Computed values

N on O's site near the interface of amorphous Al2O3 on amorphous InGaZnO4, 5.2 Å into the amorphous Al2O3 from interface 2, at a site bonded to 3 Al, Fermi level at the VBM of amorphous InGaZnO4, against N2 molecules and O2 molecules by r2SCAN (remark: one site in one model; not checked against measurements) => E_f (q = 0) 5.66 eV, E_f (q = -1) 7.48 eV
atomic H adsorbed on Ru(10-15) precovered with 2.4 PhEt per nm², 1.69 nm² cell, PhEt: ethylbenzene by r2SCAN+rVV10//rev-vdW-DF2 (remark: the same calculation in rev-vdW-DF2 missed its lab check on clean surfaces) => H2(g)-referenced formation energy -0.74 eV
atomic O on IrSi(011), Si termination, axis convention b < a < c, precovered by 15.3 Si per nm², A = 1.57 nm² by optB88-vdW//rev-vdW-DF2 (remark: the same calculation in rev-vdW-DF2 missed its lab check on clean surfaces; the layer is metastable) => reaction energy of formation from gaseous H2O and gaseous H2 -1.60 eV, weakening of adsorption relative to the clean surface (positive if weaker) -1.67 eV
V_Ga near the interface of SiO2 with the (1-100) face of GaN, 0.6 Å into the GaN from interface 2, at a site bonded to 3 N + 1 O, Fermi level at the VBM of GaN, against α-Ga by HSE06 (remark: one site in one model; not converged with the cell's size; a hybrid's energy for a metal is a doubtful reference; not checked against measurements) => E_f (q = -3) 14.55 eV
F_i point defect near the interface of a-HfO2 on a-InGaZn4O7, 6.1 Å into the amorphous InGaZn4O7 from interface 1, bonded to 1 In + 1 Zn at charge -1, Fermi level at the VBM of amorphous InGaZn4O7, against F2 molecules by HSE06 (remark: one site in one model; not checked against measurements) => E_f (q = -1) -0.14 eV
atomic P adsorbed on Al/Cu-terminated θ-CuAl2(101) by optB88-vdW//rev-vdW-DF2 (remark: the same calculation in rev-vdW-DF2 missed its lab check) => reaction energy of formation from gaseous PH3 and gaseous H2 -0.75 eV
O-vacancy defect near the interface of an amorphous La2O3 film on amorphous HfO2, d = 2.2 Å from interface 2 into a-HfO2, local coordination 4 × Hf, E_F = E_V (a-La2O3), μ ref. O2 molecule by HSE06 (remark: one site in one model; the defect moves or rebonds away from this site; not converged with the cell's size; a lower structure may be missing; not checked against measurements) => E_f (q = +2) -0.93 eV
oxygen interstitial defect in amorphous In-Ga-Zn oxide of metal composition In:Ga:Zn = 2:1:1, at a site where it sits at charge 0 as a peroxide ion, one O bonded to In at 2.25 and 2.34 Å, the other O to In at 2.23, 2.29 and 2.30 Å, E_F at the CBM, referenced to ½O2 by HSE06 (relaxed in HSE06) (remark: a learned potential made the glass; not checked against measurements, and a related check on crystals missed; one site in one model; includes a lasting rearrangement of the glass) => E_f (q = -2) -0.86 eV
interstitial F near the interface of amorphous Al2O3 on amorphous InGaZn4O7, 5.3 Å into the amorphous Al2O3 from interface 1, bonded to 2 Al at charge +1, bonded to 1 Al at charge -1, Fermi level at the VBM of amorphous InGaZn4O7, against F2 molecules by HSE06 (remark: one site in one model; its depth differs with its charge; not checked against measurements) => E_f (q = -1) 0.33 eV
Al vacancy near the interface of SiO2 on the polar faces of Al0.25Ga0.75N, 5.9 Å into the Al0.25Ga0.75N from interface 1, the metal face, (0001), of Al0.25Ga0.75N against SiO2, at a site bonded to 4 N, Fermi level at the VBM of Al0.25Ga0.75N, against fcc Al by HISS (remark: one site in one model; the defect moves or rebonds away from this site; not converged with the cell's size; a hybrid's energy for a metal is a doubtful reference; not checked against measurements) => E_f (q = +2) 7.36 eV
interstitial H in non-crystalline In-Ge oxide of metal ratio In:Ge = 5:1, site-averaged over 4 sites (1 Ge around each), E_F = CBM, vs ½H2 by HSE06 (remark: a learned potential made the glass; not checked against measurements) => q = -1 formation energy (hydride-only data for q = -1) 1.66 eV
interstitial C near the nitrided SiO2/4H-SiC(11-20) interface, 7.3 Å into the 4H-SiC from interface 2, bonded to 1 C + 2 Si at charge +2, bonded to 1 C + 3 Si at charge -2, Fermi level at the VBM of 4H-SiC, against graphite by HSE06 (remark: one site in one model; not checked against measurements) => E_f (q = +2) 4.15 eV, E_f (q = +1) 5.03 eV, E_f (q = 0) 6.56 eV, E_f (q = -1) 9.16 eV, E_f (q = -2) 12.01 eV
adsorbed AlH(CH3) on the Al/Sc-terminated (111) surface of Al3Sc at a cyclopentadienyl precoverage of 3.0 nm⁻², A = 2.03 nm² by optB88-vdW//rev-vdW-DF2 (remark: the same calculation in rev-vdW-DF2 missed its lab check on clean surfaces; the surface itself rearranges; may include a further rebuilding of the surface) => formation energy relative to Al(s) and CH4(g) -0.37 eV
Ru(CH2C(CH)CH2)(CO)3 on Al/Ru-terminated RuAl(110) by optB88-vdW//rev-vdW-DF2 (remark: the same calculation in rev-vdW-DF2 missed its lab check; a ligand is bound by another atom than usual) => formation energy taking Ru(s), CH4(g), H2O(g) and H2(g) as the reference states 6.38 eV
H_i point defect near the interface of a-ZrO2 on a-Al2O3, 1.9 Å from interface 2 in a-ZrO2, bonded to 1 O for q = +1 and to 2 Zr for q = -1, E_F at the VBM of a-ZrO2, relative to H2 molecules by HISS (remark: one site in one model; not checked against measurements) => E_f (q = +1) -4.29 eV, E_f (q = -1) 4.82 eV
F_O defect in a-In-Ga-O (In/Ga = 1/1), avg. of 7 sites, 1 In + 1 Ga around the defect anion, E_F = E_CBM, vs. ½F2 and ½O2 by HSE06 (remark: a learned potential made the glass; not checked against measurements; some sites trap no further electrons) => E_f (q = +1) -0.84 eV
silicon vacancy near the interface between SiO2 and Si0.75Ge0.25(110) strained to the Si lattice, 8.7 Å into the Si0.75Ge0.25 from interface 1, at a site bonded to 4 Si, Fermi level at the VBM of Si0.75Ge0.25, against Si by HISS (remark: one site in one model; a nearby site is lower; a lower state of another sort isn't counted; not checked against measurements) => E_f (q = +2) 4.75 eV, E_f (q = 0) 4.55 eV, E_f (q = -1) 5.26 eV, E_f (q = -2) 6.17 eV
interstitial O near the interface of SiO2 on Si(111), 0.6 Å into the Si from interface 1, bonded to 2 Si at charge 0, bonded to 2 Si at charge -2, Fermi level at the VBM of Si, against O2 molecules by HISS (remark: one site in one model; its rebonding leaves an atom further out short of a bond; not checked against measurements) => E_f (q = -1) 0.06 eV
Al(CH3)2 on Al-terminated Al3Ta(110) with 17.2 F atoms per nm² preadsorbed, A = 1.4 nm² by rev-vdW-DF2 (remark: this method missed its lab check on clean surfaces; the surface itself rearranges; the layer rearranges into a lower form than its reference; may include a further rebuilding of the surface; the layer is metastable) => formation energy referenced to solid Al and gas-phase CH4 and H2 0.08 eV
SiCl adsorbed on Co/Si-terminated CoSi(100) precovered with 10.2 O per nm², 1.17 nm² cell by r2SCAN+rVV10//rev-vdW-DF2 (remark: the same calculation in rev-vdW-DF2 missed its lab check on clean surfaces; the surface itself rearranges; the energy of spin polarization is rev-vdW-DF2's; the layer rearranges into a lower form than its reference; an adsorbed state may be short-lived; may include a further rebuilding of the surface; the slab's lower magnetic state isn't used) => E_f [SiH4(g)/HCl(g)/H2(g) reference] -1.61 eV
RhSi (Pnma), V_Si^0, chemical potentials bounded by the elemental phases or spontaneous vacancy formation, competing compounds not considered by RPBE on r2SCAN geometries (remark: not checked against measurements) => energy of formation at Rh-rich chemical potentials 1.21 eV, energy of formation at Si-rich chemical potentials 2.79 eV
Mo(CH3C(CH2)(CH3)N)((CH3)3CN)(N(CH3)2)2 adsorbed on Mo/Si-terminated tetragonal MoSi2(110) by optB88-vdW//rev-vdW-DF2 (remark: the same calculation in rev-vdW-DF2 missed its lab check) => formation energy taking Mo(s), CH4(g), NH3(g) and H2(g) as the reference states 7.14 eV
F_O defect in amorphous InGaZnO4 with a low mass density of 4.75 g cm⁻³, on the oxygen site formerly bound to gallium at 1.88 Å, zinc at 2.01 Å and indium at 2.26 and 2.45 Å, Fermi energy at the conduction band edge, with respect to ½F2 and ½O2 by HSE06 (relaxed in HSE06) (remark: a learned potential made the glass; not checked against measurements; one site in one model; includes a lasting rearrangement of the glass) => E_f (q = +1) -0.90 eV
interstitial carbon near the 4H-SiC(0001)/Al2O3 interface, 1.0 Å into the amorphous Al2O3 from interface 1, the Si face, (0001), of 4H-SiC against Al2O3, bonded to 1 O + 1 Si at charge +2, bonded to 1 Al + 1 H + 1 O + 1 Si at charge -2, Fermi level at the VBM of 4H-SiC, against graphite by HISS (remark: one site in one model; includes a wider rearrangement of the stack; not checked against measurements) => E_f (q = +2) 1.08 eV, E_f (q = +1) 2.49 eV, E_f (q = 0) 4.23 eV
interstitial H near the interface of Al2O3 on As-terminated GaAs(001), 2.4 Å into the GaAs from interface 2, the lower As-terminated (001) face of GaAs against Al2O3, bonded to 1 As at charge +1, bonded to 1 Ga at charge -1, Fermi level at the VBM of GaAs, against H2 molecules by r2SCAN (remark: one site in one model; not checked against measurements) => E_f (q = 0) 1.82 eV
atomic Mo adsorbate on the Si termination of Mo3Si(110) after preadsorption of O to an areal density of 5.9 atoms/nm², A = 1.35 nm² by optB88-vdW//rev-vdW-DF2 (remark: the same calculation in rev-vdW-DF2 missed its lab check on clean surfaces; the layer rearranges into a higher form than its reference, and a lower one may exist) => formation energy relative to the Mo bulk phase 0.84 eV, weakening of adsorption relative to the clean surface (positive if weaker) -0.35 eV
oxygen interstitial defect in amorphous In-Ga-Zn oxide of metal composition In:Ga:Zn = 1:2:1, at a site where it rests at charge 0 as a peroxide ion, with O bonded to Ga at 1.87 Å, Zn at 2.22 Å, and O bonded to Zn at 1.96 Å, In at 2.15 Å, Fermi level at the conduction band minimum, against ½O2 by HSE06 (relaxed in HSE06) (remark: a learned potential made the glass; not checked against measurements, and a related check on crystals missed; one site in one model; includes a lasting rearrangement of the glass) => E_f (q = -1) 0.36 eV, E_f (q = -2) -1.17 eV
COOH on Mo(321) with 3.6 preadsorbed N(CH3)2 per nm², A = 1.11 nm² by r2SCAN+rVV10//rev-vdW-DF2 (remark: the same calculation in rev-vdW-DF2 missed its lab check on clean surfaces) => E_f [H2O(g)/CH4(g)/H2(g) reference] 0.47 eV, weakening of adsorption relative to the clean surface (positive if weaker) 0.05 eV
a Ge vacancy near the interface of SiO2 on Ge(001), 0.8 Å into the Ge from interface 1, at a site bonded to 2 Ge + 2 O, Fermi level at the VBM of Ge, against Ge by HISS (remark: one site in one model; includes a wider rearrangement of the stack; the carrier is trapped on other atoms nearby; not converged with the cell's size; not checked against measurements) => E_f (q = -1) 3.24 eV
O vacancy in the interfacial region between HfO2 and the In-terminated InP(001) substrate, 0.3 Å into the amorphous HfO2 from interface 1, the upper cation-terminated (001) face of InP against HfO2, at a site bonded to 1 Hf + 2 In, Fermi level at the VBM of InP, against O2 molecules by HSE06 (remark: one site in one model; includes a wider rearrangement of the stack; not checked against measurements) => E_f (q = +1) 1.12 eV, E_f (q = 0) 1.97 eV
cyclo[C(CH2CH3)(SiCl2)CHCHCHCH]* on Co/Si-terminated CoSi2(110) by r2SCAN+rVV10//rev-vdW-DF2 (remark: the same calculation in rev-vdW-DF2 missed its lab check) => formation energy ΔE_f with respect to gaseous CH4, SiH4, HCl and H2 4.09 eV
single oxygen vacancy near the interface between (100)-oriented orthorhombic HfO2 and the amorphous SiO2 beneath it, 5.7 Å into the orthorhombic HfO2 from interface 2, at a site bonded to 3 Hf, Fermi level at the VBM of orthorhombic HfO2, against O2 molecules by r2SCAN (remark: one site in one model; a nearby site is lower; a lower state of another sort isn't counted; not checked against measurements) => E_f (q = +2) 0.73 eV